Computed values

PBE+D3(BJ) run on trigonal HfSSe [P3m1], nanosheet, 4 monolayers finished: mean distance to the closest neighbouring atom = 2.580 Å, thickness between the outermost atoms = 20.84 Å, mean interlayer distance = 5.933 Å
DFT-PBEsol run on 2H-GaSb (11-20), thickness t = 10.8 Å finished: mean distance to the closest neighbouring atom = 2.628 Å, vertical distance between the film's topmost and bottommost nuclei = 9.072 Å, separation of the closest pair of atoms = 2.604 Å
DFT-PBEsol run on WN [P63/mmc], (10-10) surface, 4.9 Å film finished: mean distance to the closest neighbouring atom = 2.105 Å, vertical distance between the film's topmost and bottommost nuclei = 3.692 Å, separation of the closest pair of atoms = 2.105 Å
DFT-PBEsol run on B1 NbC (001), thickness t = 8.9 Å finished: mean distance to the closest neighbouring atom = 2.130 Å, vertical distance between the film's topmost and bottommost nuclei = 6.742 Å, separation of the closest pair of atoms = 2.037 Å
DFT-PBEsol run on Ca2Au2Pb [P4/mbm], (100) surface, 7.9 Å film finished: mean distance to the closest neighbouring atom = 2.939 Å, vertical distance between the film's topmost and bottommost nuclei = 6.249 Å, separation of the closest pair of atoms = 2.853 Å
DFT-PBEsol run on trigonal CoCu3Sn4 (10-10) [P-3m1], thickness t = 7.0 Å finished: mean distance to the closest neighbouring atom = 2.535 Å, vertical distance between the film's topmost and bottommost nuclei = 5.479 Å, separation of the closest pair of atoms = 2.487 Å
DFT (r2SCAN) run on tetragonal HfSiSe (100) [P4/nmm], thickness t = 7.2 Å finished: mean distance to the closest neighbouring atom = 2.599 Å, vertical distance between the film's topmost and bottommost nuclei = 5.965 Å, separation of the closest pair of atoms = 2.457 Å
DFT-PBEsol run on cubic Mg3Sc (111) [Pm-3m], thickness t = 10.3 Å finished: mean distance to the closest neighbouring atom = 3.072 Å, vertical distance between the film's topmost and bottommost nuclei = 7.840 Å, separation of the closest pair of atoms = 3.064 Å
DFT-PBE run on orthorhombic Ta2WSi6 (001) [C222], thickness t = 19.7 Å finished: mean distance to the closest neighbouring atom = 2.555 Å, vertical distance between the film's topmost and bottommost nuclei = 17.66 Å, separation of the closest pair of atoms = 2.521 Å
DFT (r2SCAN) run on orthorhombic K4HfCS6 (010) [Imm2], thickness t = 17.0 Å finished: mean distance to the closest neighbouring atom = 2.377 Å, vertical distance between the film's topmost and bottommost nuclei = 15.56 Å, separation of the closest pair of atoms = 1.704 Å
DFT-PBEsol run on triclinic HfZrTi2O8 [P1] finished: mean distance to the closest neighbouring atom = 1.913 Å, Zr–neighbour distance averaged over the 7 closest atoms = 2.139 Å
DFT-PBEsol run on trigonal AgAlS2 (11-20) [P3m1], thickness t = 15.7 Å finished: mean distance to the closest neighbouring atom = 2.339 Å, vertical distance between the film's topmost and bottommost nuclei = 14.62 Å, separation of the closest pair of atoms = 2.254 Å